First-principles data

According to optB88-vdW//rev-vdW-DF2, the reaction Ru(acac)* + O* → Ru(CH3C(O)CHC(CH2)O)* + OH* on Ru(10-15) (acac: acetylacetonate) (remark: the same calculation in rev-vdW-DF2 missed its lab check) has an ETS − EIS, with the reactants adsorbed separately as the initial state of 1.51 eV.
According to rev-vdW-DF2, the surface reaction AlH3Cl* + TiCl3* → TiHCl3* + AlH2Cl* on the Al-terminated γ-TiAl(110) surface (remark: this method missed its lab check; a bond is so stretched that an adsorbate may be little more than its pieces) has an ETS − EIS, with the reactants adsorbed separately as the initial state of 0.11 eV.